rutile TiO2 with 1 Mg for Ti and 1 interstitial Mg in 16 formula units, lowest arrangement found, stress-free, space group Cm; DD-PBE0 on r2SCAN+rVV10 geometries (remark: not checked against measurements; the rutile cell can't hold a distortion that may lower it); calculated energy gap 3.45 eV
bare AlN(10-10), Hf atom (in C6H18HfN3; bonded to 3 N, and to 2 N of the surface) of the adsorbed product of the step Hf(NMe2)4 → Hf(NMe2)3* + NMe2*, coverage 1.08 per nm²; r2SCAN ΔSCF on r2SCAN+rVV10 geometries (remark: not checked against measurements; the product may have lower forms; less sure for a transition metal in a compound); shift of the Hf 4f7/2 core-electron binding energy (CEBE) from that of Hf bonded to 4 N in an isolated Hf(NMe2)4 molecule 0.92 eV; initial-state part of the Hf 4f7/2 shift (relative to Hf bonded to 4 N in gaseous Hf(NMe2)4) 2.23 eV; final-state (screening) part of the Hf 4f7/2 shift (relative to Hf bonded to 4 N in gaseous Hf(NMe2)4) -1.31 eV
first transition state in the aqueous cleavage of the Ti-N bond of Ti(OH)3-NH2 (a cluster model of the oxidised surface of a nitride of Ti) by HF2⁻, 3 further explicit waters, etchant at 1 mol/L, a path on which the metal first binds the new group; at this point: Ti-F forms; ωB97M-V/SMD//B3LYP-D4; Ti-N WBO (bond to leaving group) 0.37; IAO charge on the central Ti atom 1.39 e; IAO-derived partial atomic charge on the N being displaced -0.79 e; Wiberg index for the partially formed Ti-F bond 0.04
Ag (Fm-3m), step along [1-10] on the (110) surface, unreconstructed, one layer high, from the vicinal (7 7 -1) surface with terraces 14.2 Å wide, mean over the Ag atoms with 11 neighbours within 3.44 Å; PBEsol; z − z_bulk (z along the outward normal of the vicinal surface) 0.04 angstrom; average bond length change relative to bulk -0.4 %; centroid of the occupied d-projected DOS with respect to E_F -4.34 eV
InGaZnO4 (#10), Zn_In center, Ga and Zn ordered in rows, charge 0, spin 1/2, on the In site with 6 O at a mean 2.19 Å, about C2h symmetry, nucleus: O with 2 Zn at 2.00 to 2.04 Å and 2 In at 2.18 Å, with the most spin, mean of 4 alike; HSE06; oxygen-17 hyperfine interaction tensor eigenvalue closest to zero 8.01 MHz; intermediate-magnitude principal value of the ¹⁷O hyperfine tensor 8.25 MHz; principal component of A(¹⁷O) with the largest absolute value -87.2 MHz; core correction A_1c to the ¹⁷O Fermi-contact hyperfine coupling 27.7 MHz
OH-terminated amorphous SiO2 (4.1 OH nm⁻²), reaction C2H3O2* + H* → AcOH at a full inhibitor layer of acetic acid (bound by AcOH + OH* → C2H3O2* + H2O; 3.4 per nm²), 1.45 nm² supercell; transition-state theory on rev-vdW-DF2//r2SCAN+rVV10 (remark: r2SCAN+rVV10 missed its lab check on layers' densities and losses; one patch of a glass that a learned potential made; the loss may only thin the layer; the slab has a lower form); lg(r_net / s⁻¹) per site, competing pathways excluded, T = 150 °C -2.1; lg(r_net / s⁻¹) per site, competing pathways excluded, T = 250 °C 0.8; lg(r_net / s⁻¹) per site, competing pathways excluded, T = 350 °C 2.8; lg(r_net / s⁻¹) per site, competing pathways excluded, T = 450 °C 4.2
otherwise unpassivated Si(001)-(2×1), reaction Ge2H5* → GeH2* + GeH3* (decomposition of an adsorbed fragment; the group's GeH3 moves to a surface Si atom that is bonded to its site, and its Ge atom bonds to a surface Si atom that is bonded to its site) at neighbouring atoms of two dimers in one row (Si-Ge2H5 and Si-H), 2.36 nm² surface cell; transition-state theory on RPBE//r2SCAN+rVV10 (remark: r2SCAN+rVV10 missed its lab check on barriers; a state with two lone dangling bonds may have a lower, spin-polarized form); log10 k (k in s⁻¹) at 400 °C 8.9; log10 k (k in s⁻¹) at 600 °C 9.7; log10 k (k in s⁻¹) at 800 °C 10.2; log10 k (k in s⁻¹) at 1000 °C 10.6
bare (110) face of molybdenum, reaction Ru(tmm)(CO)3 → Ru(tmm)(CO)2* + CO* (Ru(tmm)(CO)3 = tricarbonyl(trimethylenemethane)ruthenium) at a full inhibitor layer of pyridine (bound by pyridine → C5H4N* + ½ H2; 4.6 per nm²), surface cell area 1.54 nm², p = 10 Pa; transition-state theory on rev-vdW-DF2//r2SCAN+rVV10 (remark: not checked against measurements; from a constrained structure, not a true saddle; the final products' energy is unknown; with estimated vibrations); lg(r_net / s⁻¹) per site, competing pathways excluded, T = 150 °C -34.8; lg(r_net / s⁻¹) per site, competing pathways excluded, T = 250 °C -28.7; lg(r_net / s⁻¹) per site, competing pathways excluded, T = 350 °C -24.5
gaseous AgBr; ωB97M-V//PBE0-D3(BJ); ground-state multiplicity 1
Au adatom on a freestanding 1T-phase SnSe2 monolayer; r2SCAN+rVV10 (remark: not checked against measurements); ΔH_f(q = 0) vs fcc Au 1.23 eV
amorphous Ga-Zn oxide (Ga:Zn = 1:5), O atom (neighbours Ga at 1.82 Å (which has 3 O), Zn at 1.91 Å (4 O), Zn at 1.92 Å (4 O); 2.76 Å from the defect) at an O vacancy (charge +1; the missing O was bonded to 2 Ga and 1 Zn; nearest metals Ga at 1.8 Å, Ga at 2.0 Å, Zn at 2.6 Å, Zn at 3.0 Å and Zn at 3.4 Å); LAK on r2SCAN geometries (remark: not checked against measurements; a learned potential made the glass; this form is never the stable one in HSE06); A_iso(¹⁷O) -61.3 MHz; ¹⁷O HFC tensor principal value of least magnitude -47.5 MHz; intermediate-magnitude principal value of the ¹⁷O hyperfine tensor -47.7 MHz; principal value of A(¹⁷O) with the largest magnitude -88.6 MHz
Hf(NEt2)4 adsorbed on amorphous Si3N4 with 4.3 NH2 and 4.3 NH per nm², 0.43 intact molecules per nm²; r2SCAN+rVV10 (remark: one small patch, and a learned potential made the glass; the surface is metastable, as it has a lower form); surface deformation energy 0.04 eV; deformation energy of the adsorbate 0.13 eV; E_int between the deformed adsorbate and surface -1.31 eV; non-local dispersion part of the adsorption energy -0.89 eV
amorphous In-Ga-Zn oxide (In:Ga:Zn = 4:1:1), O atom (bonded to 3 In and 1 Zn; 2.54 Å from the defect) at an O vacancy (charge 0; the missing O was bonded to 4 In; nearest metals In at 1.6 Å, In at 2.0 Å, In at 2.2 Å, In at 2.6 Å and Ga at 3.7 Å); LAK on r2SCAN geometries (remark: such values missed their lab check; a learned potential made the glass; it may ionize in a larger cell); C_Q (e²qQ/h) of ¹⁷O -1.88 MHz
RuAl (#221), H_i center; RPBE (remark: not checked against measurements); defect formation energy relative to the lowest-energy H site at the Ru-rich limit where a native defect becomes spontaneous 0.00 eV; defect formation energy relative to the lowest-energy H site at the Al-rich limit where a native defect becomes spontaneous 0.00 eV; formation energy above that of the most favorable H site, for chemical potentials at the middle of their allowed range 0.00 eV
GaAs (space group F-43m) doped with 6.9×10²⁰ cm⁻³ Ge occupying 3.12% of the As sublattice, neutral dopants arranged periodically, fixed undoped r2SCAN cell, without spin-orbit interaction; TASK on r2SCAN geometries (remark: not checked against measurements); position of the L conduction-band minimum relative to E_c before doping 0.337 eV; Δ(E_L − E_c) of the L conduction valley on doping -0.009 eV
gas-phase dissociation C2F5Cl⁻ (much stretched) → C2F5 + Cl⁻, parent molecule: chloropentafluoroethane; ωB97M-V//ωB97X-D3(BJ) (remark: not checked against measurements); dissociation energy at 0 K 0.68 eV
bare Cu(111) versus amorphous Al2O3 with 7.2 F per nm², initial uptake of HfCl4 with no inhibitor, precursor at 10 Pa; transition-state theory on r2SCAN+rVV10 (no better than guessing on published processes) (remark: this method missed its lab check on sticking probabilities; first steps on ideal surfaces, not a film's selectivity; one patch of a glass that a learned potential made; the limits are for a further step that takes 1 s or no time; the slab has a lower form; this approach missed its lab check on selectivity); lower limit of log10 of the uptake rate on Cu(111) over that on fluorinated Al2O3 (150 °C) -3.0; lower limit of log10 of the uptake rate on Cu(111) over that on fluorinated Al2O3 (250 °C) -4.8; lower limit of log10 of the uptake rate on Cu(111) over that on fluorinated Al2O3 (350 °C) -7.2; upper limit of log10 of the uptake rate on Cu(111) over that on fluorinated Al2O3 (150 °C) 0.0; upper limit of log10 of the uptake rate on Cu(111) over that on fluorinated Al2O3 (250 °C) 0.7; upper limit of log10 of the uptake rate on Cu(111) over that on fluorinated Al2O3 (350 °C) 3.4
zinc-blende BP, La_B center; HSE06 (remark: not converged with the cell's size); no-phonon line energy for electron trapping by the defect in charge state +1 1.41 eV
Ru (#194), Ga substituting for Ru at the I1 intrinsic stacking fault on (0001); PBEsol on r2SCAN geometries (remark: not checked against measurements; the reference site may not be converged); segregation energy at the site closest to the fault plane (negative = bound) -0.305 eV
the reaction CH3CH2CH3* → CH3CH2CH2* + H* on Si-terminated TiSi(210) (axes b < c < a); rev-vdW-DF2 (remark: this method missed its lab check); E_TS − E_IS, with the adsorbed reactant as initial state 1.05 eV; apparent activation energy relative to the gas-phase reactant 0.61 eV
ZrSiO4 (#141), V_Si center, charge -4, atom: Zr with 8 O at 2.01 to 2.60 Å, 2.7 Å from the defect; r2SCAN; Zr Bader charge q (ground state) 2.71 e; Δq_Bader(Zr) relative to the pristine bulk -0.04 e
Si0.5Ge0.5(100), with OH on each dimer's Si and H on its Ge, on alternate sides of the row, after replacing 0.8 OH per nm² by F, 1.23 nm² surface cell; r2SCAN+rVV10 (remark: one random arrangement of the alloy; this method missed its lab check on level shifts); energy of the highest occupied electronic state in the slab's upper half, with the vacuum level at zero -4.90 eV; lowest unoccupied state in the upper half of the slab, referenced to the vacuum level -3.58 eV
the aqueous cleavage of the Si-O bond of Si(OH)2F-OSi(OH)3 (a cluster model of SiO2) by HF2⁻ with NH4⁺, 3 further explicit waters, etchant at 1 mol/L, its parts already together, associative path; PBE0-D3(BJ)/SMD//B3LYP-D4 (remark: this method missed its lab check); Gibbs energy change ΔG for forming the prereaction complex from the separated reactants at 25 °C -1.5 kJ mol⁻¹; Gibbs free energy of the first transition state (Si-F bond formation) relative to the separated reactants at 25 °C 23.7 kJ mol⁻¹; ΔG(INT1, adduct) at 25 °C relative to separated reactants 8.7 kJ mol⁻¹; ΔG(IM2) relative to isolated reactants (adduct, T = 25 °C) 38.3 kJ mol⁻¹; Gibbs free energy change from the isolated reactants to transition state 3 (silicon–oxygen bond scission) at 25 °C 43.4 kJ mol⁻¹; G(product complex) − G(separated reactants) at 25 °C -7.4 kJ mol⁻¹
Al(N(CH3)2)Cl(ad) dissociation to Al(N(CH3)2)(ad) + Cl(ad) over Al3Sc(111) (Al/Sc termination); rev-vdW-DF2; breaking Al-Cl bond distance at the TS 3.15 angstrom; abs(ν_imag) at the TS, rigid slab 60 cm-1; net Bader charge of the adsorbate at the transition state -0.61 e; ZPE difference between transition state and initial state -0.03 eV